Calculated properties

r2SCAN meta-GGA run on low-density a-InGaZnO4 (ρ = 5.24 g/cm³), Ga atom (bonded to 4 O; 3.71 Å from the defect) at an O vacancy holding one H (charge -1; as H on metal; the missing O was bonded to 2 Ga and 1 Zn; nearest metals Zn at 1.5 Å, Ga at 1.7 Å, Ga at 2.1 Å, In at 3.3 Å and In at 3.8 Å) (remark: such values missed their lab check; a learned potential made the glass; metals trap two of the electrons, and in HSE06 such forms are almost never as stable as charge +1) finished: ⁷¹Ga quadrupole coupling constant (C_Q) = -12.8 MHz, η (EFG) = 0.50